First-principles data

r2SCAN+rVV10 gives the (10-1) surface of Y6GaTe2S3 [C2/m] a specific surface energy of 0.77 J/m². r²SCAN predicts that the (10-2) facet of Ba<sub>6</sub>BiP<sub>3</sub> [P2<sub>1</sub>/m] (remark: perhaps lowered by a distortion) has a specific surface energy of 0.54 J/m². r²SCAN predicts that the (001) facet of ZrBe [Pm-3m] has a specific surface energy of 2.47 J/m². r²SCAN predicts that the (221) facet of Gd<sub>3</sub>InSi [Cmmm] has a specific surface energy of 1.05 J/m². r2SCAN+rVV10 gives the (310) facet of Zr<sub>3</sub>Si [P4<sub>2</sub>/n] a specific surface energy of 2.18 J/m². r2SCAN+U+rVV10 gives the (310) facet of Ti<sub>2</sub>VO<sub>5</sub> [C2/c] a specific surface energy of 1.51 J/m². r²SCAN gives the (11-23) facet of FeAlO<sub>3</sub> [R-3] a specific surface energy of 1.52 J/m². r2SCAN+rVV10 gives the (110) facet of Lu<sub>6</sub>Al<sub>2</sub>C [Fm-3m] a specific surface energy of 1.60 J/m². r2SCAN+rVV10 predicts that the monoclinic Cu₂MgSiTe₃S (110) surface [Cm, No. 8] has a specific surface energy of 0.53 J/m². r2SCAN+rVV10 predicts that the (11-26) surface of Cs3Tb2Br9 [R-3c] has a specific surface energy of 0.21 J/m². r2SCAN+rVV10 gives the (100) facet of PN<sub>9</sub>S [P2<sub>1</sub>/c] a specific surface energy of 0.09 J/m². r²SCAN gives the (110) facet of HoGa<sub>31</sub>O<sub>48</sub> [P1] a specific surface energy of 1.37 J/m². r²SCAN predicts that the (001) facet of Y<sub>7</sub>NbV<sub>8</sub>O<sub>32</sub> [I-4] has a specific surface energy of 0.80 J/m². r2SCAN+rVV10 predicts that the (111) surface of rock-salt CaSe [Fm-3m] has a specific surface energy of 1.13 J/m². r²SCAN predicts that the (111) surface of P2Te2O9 [Cc] has a specific surface energy of 0.62 J/m². r²SCAN gives the (112) facet of niobium arsenide [I4<sub>1</sub>md] a specific surface energy of 1.92 J/m². r²SCAN predicts that the (11-1) facet of Mg<sub>16</sub>Cd<sub>7</sub>GeTe<sub>8</sub>Se<sub>16</sub> [Pm] has a specific surface energy of 0.36 J/m². r²SCAN gives the (201) facet of Ca<sub>2</sub>Nb<sub>5</sub>O<sub>9</sub> [P4/mmm] (remark: perhaps lowered by a distortion) a specific surface energy of 1.25 J/m². r2SCAN+rVV10 gives the (111) facet of CsNbN<sub>2</sub> [Fd-3m] a specific surface energy of 1.31 J/m². r²SCAN predicts that the (10-10) facet of BaIr<sub>3</sub>Ga<sub>2</sub> [P6/mmm] has a specific surface energy of 1.53 J/m². r²SCAN gives the (0001) facet of Y<sub>3</sub>C<sub>2</sub> [P-3m1] a specific surface energy of 0.56 J/m². r²SCAN gives the (11-20) facet of Zr<sub>6</sub>NiSn<sub>2</sub> [P-62m] (treated as non-magnetic) a specific surface energy of 1.67 J/m². r²SCAN gives the (01-1) facet of Bi<sub>8</sub>Al<sub>7</sub>Cr(BO<sub>3</sub>)<sub>16</sub> [P1] (remark: perhaps lowered by a distortion) a specific surface energy of 0.97 J/m². r²SCAN gives the (113) facet of Ta<sub>3</sub>W<sub>13</sub> [Amm2] a specific surface energy of 3.68 J/m². r2SCAN+rVV10 gives the (201) facet of indium(I) tetrafluoroborate [Pnma] a specific surface energy of 0.21 J/m². r²SCAN gives the (-111) facet of BiInTa<sub>2</sub>O<sub>8</sub> [P-1] a specific surface energy of 1.04 J/m². r²SCAN gives the (11-21) facet of Mn<sub>6</sub>Co<sub>5</sub>Ga [P3m1] a specific surface energy of 2.22 J/m². r²SCAN predicts that the (11-20) facet of LaPd<sub>2</sub>Al<sub>3</sub> [P6/mmm] has a specific surface energy of 1.45 J/m². r2SCAN+rVV10 predicts that the (21-30) facet of SrCoOSe [P6<sub>3</sub>mc] has a specific surface energy of 0.88 J/m². r²SCAN predicts that the (010) facet of Pb<sub>16</sub>Zn<sub>4</sub>Ti<sub>4</sub>Nb<sub>7</sub>AsO<sub>48</sub> [Cm] has a specific surface energy of 0.79 J/m². r²SCAN predicts that the (101) facet of VMnB<sub>3</sub> [Cmcm] has a specific surface energy of 2.61 J/m². r²SCAN gives the (105) facet of Ca<sub>2</sub>Eu<sub>2</sub>In<sub>2</sub>N [I4<sub>1</sub>/amd] a specific surface energy of 0.80 J/m².